Computed values

Crystal  Space group  Case  Method  Remark  Bulk modulus [GPa]
Co3Pd  P-6m2  -  EAM (force field)  -  178
Nb6Pd3Au  Amm2  -  GGA-PBEsol  -  198
VRuFeIn  F-43m  fixed TaRuFeIn cell  r²SCAN  doubtful: the cells may be in different spin or electronic states, so their differences needn't come from the stated change  141
GaBr2I  C2/m  fixed ScBr2I cell  r²SCAN+D3(BJ)  -  11
Rh10HfGe5  Pm  -  PET-OMAD-S (machine-learned potential)  -  197
TaAu2  P6/mmm  -  MACE-MPA-0 (machine-learned potential)  -  223
La4ScSbSe2  P2/m  fixed La4BiSbSe2 cell  SevenNet-l3i5 (machine-learned potential)  -  40
Ag2ZnSnSeTe3  Cm  -  MACE-MPA-0 (machine-learned potential)  -  37
MnCo6Ga6  Immm  -  PET-OMat-S (machine-learned potential)  -  115
Pb6CdTe7  I4/mmm  -  PET-OMat-S (machine-learned potential)  -  38
ordered Mg0.5Cd0.5S  Amm2  -  HSE  -  30
NiVO4  C2/m  -  MACE-MPA-0 (machine-learned potential)  -  97
Cd3LaZr2  P4/mmm  -  SevenNet-l3i5 (machine-learned potential)  doubtful: it relaxed to a cell whose proportions differ from the given one's by over 8%  69
FrCrTe2  R-3m  fixed FrCrSe2 cell  HSE  -  82
CoTiF6  Fm-3m  -  MACE-MPA-0 (machine-learned potential)  -  82
NaCuSe  P63/mmc  -  GGA-PBEsol  -  44
Ta4Mo3  P6/mmm  -  PET-MAD-S 1.6 (machine-learned potential)  -  213
WOs2Ga  P4/mmm  -  GGA-PBEsol  -  313
RhTi4Al5  P4/mmm  -  r²SCAN  -  131
Mg2GaVO6  R3  -  SevenNet-l3i5 (machine-learned potential)  -  149
ZrAgAl  P-62m  fixed ZrPtAl cell  r²SCAN  doubtful: it relaxed to a cell whose proportions differ from the given one's by over 8%  153
Nb2Mn  P-3m1  -  PET-OMat-S (machine-learned potential)  -  188
MgCrRh2  P4/mmm  -  PET-OMat-S (machine-learned potential)  -  135
Nb3TeCl7  P3m1  -  SevenNet-l3i5+D3(BJ) (machine-learned potential)  -  21